r2SCANh gives In24GaAl7P32 [P-43m] a calculated band gap of 2.2 eV.